DFT results

a-InGaZnO (In:Ga:Zn = 3:1:2), In atom (bonded to 5 O at 2.04 to 2.23 Å), quenched, defect-free, sample ID 7 | r2SCAN with semicore states (remark: such values missed their lab check, which had only other elements; a learned potential made the glass) | C_Q(¹¹⁵In) 264 MHz
the (10-14)[1-210] symmetric tilt grain boundary in hcp Os | DFT (r2SCAN) (remark: not checked against measurements) | ideal fracture energy referenced to plain, relaxed crystal surfaces 5.41 J m⁻² | work of separation of the perfect crystal along the grain boundary planes 7.64 J m⁻²
vanadium film strained to the in-plane lattice constant of fcc Co(111) | r2SCAN+rVV10 (remark: this method missed its lab check on wetting) | wetting energy per atom for monolayer 1 (relative to unstrained bulk metal, negative if wetting is favorable) 0.46 eV | incremental formation energy per atom of layer 2 vs. unstrained bulk metal 0.16 eV | incremental formation energy per atom of layer 3 vs. unstrained bulk metal 0.26 eV | surface energy change Δγ at 1 ML, with the film metal referenced to its bulk 1.39 J m⁻² | average energy per atom to desorb the whole first monolayer as free atoms 4.45 eV | energy per film atom to move the first monolayer from on top of the substrate to just below its top layer -0.19 eV
bare Mo(110), reaction Mo(cht)(CO)3 → Mo(cht)(CO)2* + CO* (Mo(cht)(CO)3 = tricarbonyl(cycloheptatriene)molybdenum) at a full inhibitor layer of (dimethylamino)trimethylsilane (bound by SiMe3(NMe2) → SiC5H14N* + ½ H2; 2.0 per nm²), less one molecule per cell,, 1.54 nm² cell, gas at 10 Pa | transition-state theory on r2SCAN+rVV10 (remark: not checked against measurements; from a constrained structure, not a true saddle; the product can fall back, so it assumes a further step that takes 1 s; with estimated vibrations) | log₁₀ of the net reaction rate per surface site (s⁻¹) at 150 °C, side reactions ignored 0.9 | log₁₀ of the net reaction rate per surface site (s⁻¹) at 250 °C, side reactions ignored 0.9 | log₁₀ of the net reaction rate per surface site (s⁻¹) at 350 °C, side reactions ignored 0.8
antiparallel-stacked bilayer HfSe₂ (AbC CbA), 2 GPa out-of-plane compression, bottom-to-top site notation, anions capitalized | DFT (LDA) (remark: not checked against measurements) | H − H(AbC AcB) 129.58 meV per unit cell | perpendicular distance between facing atomic planes of neighbouring layers 3.262 Å
beta-Si₃N₄ (#176), substitutional titanium on the silicon site (Ti_Si), charge -1, spin 1/2, about Cs symmetry, nucleus: Si with 4 N at 1.67 to 1.74 Å, 3.13 Å from the atom with the most spin | hybrid DFT (HSE06) | Voronoi atomic spin population ρ 0.004 electrons | s-projected spin magnetization within the atom's PAW sphere 0.002 electrons | site-projected net spin of p character (PAW sphere) 0.003 electrons
a shorted capacitor of wurtzite AlN (0001) between Ru(0001) electrodes, 8 cation planes thick, hcp Ru strained to fit the film, abrupt single-domain model | PBEsol on r2SCAN+rVV10 geometries (remark: not checked against measurements; sensitive to the k-mesh) | Ez in the film (+z along the out-of-plane polarization) 1.1 MV/cm
clean monoclinic HfO₂(1̄11) slab, surface O atom (bonded to 2 Hf, and to Ti of the adsorbate; 0.1 Å above the adsorbate-free surface's top heavy atom) beside intact adsorbed TiCl4, θ = 0.76 nm⁻² | PBEsol ΔSCF on r2SCAN+rVV10 geometries (remark: its lab check passed, but had no case like this) | oxygen 1s ionisation energy referred to the adsorbate-free surface's vacuum level after calibration against a single measured line 536.36 eV | oxygen 1s core-electron binding energy shift (ΔCEBE) from the same level in the substrate 0.70 eV